Ba2CuZn3Sn4 in C222, Bi substituting for Sn (site 1 of 3), 1 in 12 by r2SCAN -> substitution energy 0.07 eV
CsTlIn2I4 in P2/m, K substituting for Cs, 1 in 4 by PET-MAD-S 1.6 (machine-learned potential) -> substitution energy 0.01 eV
Ba4BiSe2 in I41/amd, Zr substituting for Ba, 1 in 16 by r2SCAN -> substitution energy 3.18 eV
Ni2AuIn2 in P3m1, Cd substituting for Au (6-fold site), 1 in 6 by HSE06 (remark: doubtful: it includes the strain energy of another functional's geometry) -> substitution energy -0.30 eV
beta-PbO₂ in P4₂/mnm, No. 136, tin substitutional on lead (Sn_{Pb}), 1-in-8 replacement by LDA (remark: doubtful: it includes the strain energy of another functional's geometry) -> substitution energy -2.50 eV
Zr4FeNi in I422, Co substituting for Ni, 1 in 4 by r²SCAN+rVV10 -> substitution energy 0.26 eV
monoclinic Al2 Ga4 N3 P3 in P2, No. 3, silicon substitutional on phosphorus (Si_{P}) (next to 4 Ga), 1-in-6 replacement by PBEsol -> substitution energy 1.92 eV
L10 AuCu in P4/mmm, No. 123, scandium substitutional on copper (Sc_{Cu}), 1-in-16 replacement by PBEsol (remark: doubtful: it relaxed to a cell whose proportions differ from the given one's by over 8%) -> substitution energy -1.64 eV
trigonal C2 Si1 Zr1 in P3m1, No. 156, tantalum substitutional on zirconium (Ta_{Zr}), 1-in-9 replacement by PET-OMAD-S+D3(BJ) (machine-learned potential) -> substitution energy -0.17 eV
hexagonal Ni1 P1 Y1 in P6₃/mmc, No. 194, iron substitutional on nickel (Fe_{Ni}), 1-in-12 replacement by r2SCAN -> substitution energy 1.45 eV
wolframite-type GaTaO₄ in P2/c, No. 13, zirconium substitutional on gallium (Zr_{Ga}), 1-in-4 replacement by PBEsol -> substitution energy -2.86 eV
monoclinic Ag3 Al8 Y3 in C2/m, No. 12, germanium substitutional on aluminum (Ge_{Al}) (5-fold site), 1-in-16 replacement by PBEsol -> substitution energy 0.01 eV
cubic Ba2 Cr1 O6 Zr1 in Fm3̄m, No. 225, niobium substitutional on chromium (Nb_{Cr}), 1-in-4 replacement by r2SCAN (remark: doubtful) -> substitution energy -4.47 eV
coloradoite (HgTe), iron substitutional on mercury (Fe_{Hg}), 1-in-16 replacement by PET-OMat-S (machine-learned potential) -> substitution energy 0.90 eV
SrLa2SnO6 in R3, Ce substituting for La (site 2 of 2), 1 in 8 by r2SCAN -> substitution energy 0.16 eV
tetragonal Au1 Co2 Hf5 in I4/mcm, No. 140, copper substitutional on gold (Cu_{Au}), 1-in-4 replacement by AM05 (remark: doubtful: it includes the strain energy of another functional's geometry) -> substitution energy 1.10 eV